Crystal	Space group	System	Theory	Remark	Result
zinc blende Ge<sub>0.5</sub>Si<sub>0.5</sub>	-	substitutional selenium impurity at the germanium site, ordered cell, defect charge +2, defect density 1e20 cm⁻³, relaxation time approximation at 300 K, scattering by free carriers not included	PBEsol (partly with r2SCAN force constants) + T-matrix and Boltzmann transport	the same calculation in r2SCAN missed its lab check on dopants that give free carriers; from a small supercell, whose images affect the defect strongly; the real, disordered material conducts heat much less well	phonon frequency (below which 50% of the heat is carried) 1.8 THz; phonon mean free path (below which 50% of the heat is carried) 830 nm
Sn_Ga with added H near the a-Al<sub>2</sub>O<sub>3</sub>/a-InGaZnO<sub>4</sub> interface	-	0.6 Å into the a-InGaZnO<sub>4</sub> from interface 1	r²SCAN	one site in one model; one charge is only metastable; the glass itself may hold the carrier; includes a wider rearrangement of the stack; the same calculation in HSE06 missed its lab check	transition level above valence band of amorphous InGaZnO4 (+2/0) 1.76 eV
As<sub>2</sub>Se<sub>3</sub>	C2/m	substitutional carbon impurity at the selenium site, 4i lattice site, nearest-neighbour shell of 3 As atoms, mean separation 2.64 Å	r2SCAN+rVV10 with HSE06 band edges	this method missed its lab check on levels	zero phonon line (hole capture at charge -4) 0.55 eV; relaxation energy (hole capture at charge -4) 0.12 eV; mean phonon energy (hole capture at charge -4) 24 meV; lower bound on the Huang Rhys factor (hole capture at charge -4) 5.0; classical barrier to nonradiative capture (hole capture at charge -4) 0.39 eV; emission width at 300 K (hole capture at charge -4) 0.19 eV
sphalerite-type GaN with Ca and Ta occupying 25% and 12.5% of the cation sublattice, respectively	-	fully relaxed Ga<sub>30</sub>Ca<sub>12</sub>Ta<sub>6</sub>N<sub>48</sub> supercell, one special quasi-random structure	LDA	not checked against measurements	lattice constant a 4.668 Å
cleavage of the Si–O bond by aqueous HF<sub>2</sub>⁻ in the SiF<sub>3</sub>-OSiH<sub>3</sub> cluster model of SiO<sub>2</sub>	-	3 additional explicit water molecules, 1 M etchant, associative mechanism	DLPNO-CCSD(T)/CBS//B3LYP-D4 plus ωB97M-V/SMD solvation	this method missed its lab check; the change with temperature is unreliable; rough, as its top isn't a saddle	log10 of the Eyring rate per bond in s⁻¹ (80 °C, 1 mol/L of etchant) 7.1
α-cristobalite SiO<sub>2</sub> (101) with silanol number α<sub>OH</sub> = 4.9 nm⁻² (single silanols)	-	Cl atom (bonded to Al; accepting an H bond from O) of intact adsorbed AlCl, adsorbate coverage of 0.61 per nm²	r2SCAN ΔSCF on r2SCAN+rVV10 geometries	not checked against measurements; at best metastable, as a reacted form is lower	core-level Cl 2p3/2 binding-energy shift (relative to Cl bonded to Al in gaseous aluminium monochloride) -1.33 eV; initial-state part of the Cl 2p3/2 shift (relative to Cl bonded to Al in gaseous aluminium monochloride) -0.49 eV; final-state (screening) part of the Cl 2p3/2 shift (relative to Cl bonded to Al in gaseous aluminium monochloride) -0.84 eV
Ni-Al compound NiAl	Pm-3m	substitutional copper impurity at the nickel site, rich limits from the elemental reference phases or the onset of spontaneous vacancy formation, neglecting secondary compound phases	RPBE on r2SCAN geometries	not checked against measurements	solution energy (Ni-rich, Cu from bulk Cu) 0.76 eV; solution energy (Al-rich, Cu from bulk Cu) -0.28 eV
interstitial hydrogen in amorphous In<sub>2</sub>O<sub>3</sub>	-	180-atom supercell, sample 2, E<sub>F</sub> at the CBM, referenced to ½H<sub>2</sub>	HISS	a learned potential made the glass; not checked against measurements	formation energy at the most stable site (charge +1) -1.46 eV; formation energy at the most stable site (charge -1, counting only the hydride at -1) 0.72 eV